DFT results

We ran RPBE on rescaled PBEsol geometries on a kink in a step parallel to the [011] direction on the (100) facet of cubic Al (Fm-3m, cubic) (from the unreconstructed (11 -2 1) vicinal surface, kink spacing 8.5 Å, terrace width 10.4 Å) (remark: the same calculation in r2SCAN+rVV10 missed its lab check; not converged with the slab's thickness or the k-mesh) and found that its kink creation energy is 104 meV, its inverse linear density of thermal kinks estimated at 25 °C with no kink–kink interaction is 8.4 nm, its inverse linear density of thermal kinks estimated at 200 °C with no kink–kink interaction is 2.1 nm and its inverse linear density of thermal kinks estimated at 400 °C with no kink–kink interaction is 1.1 nm.